DFT results

* Cl-covered Si(001)-2×1, strained by +1.5% in its plane, reaction SiH4(g) + Cl* → H* + SiH3Cl(g) (exchange with a surface group; the two bonds swap partners) at a surface Si atom, 2.44 nm² cell: HSE06-D3(BJ)//r²SCAN+rVV10 (remark: not checked against measurements) E_ads before reaction (negative = bound) -0.17 eV, overall reaction energy, from separated reactants to separated products 0.04 eV, reaction energy to the adsorbed product state, referenced to the separated reactants, before desorption -0.07 eV, energy of desorption of the gaseous product 0.11 eV
* a-SiO₂ with 4.1 OH/nm², etch step (*O)3SiF + HF(g) → (*O)2SiF2 + *OH (HF breaking the Si-O back bond), at a site where one Si atom starts bonded to F at 1.59, O at 1.60, O at 1.63, O at 1.63 Å, 1.45 nm² cell: HSE06-D3(BJ)//r²SCAN+rVV10 (remark: not checked against measurements; one patch of a glass that a learned potential made; one site of one small amorphous model; the reference surface relaxed to a lower form; the surface is metastable, as it has a lower form) E_ads before reaction (negative = bound) -0.56 eV, E(product) − E(separated reactants) -1.01 eV, energy change of reaction from isolated reactants to product, best site found -1.54 eV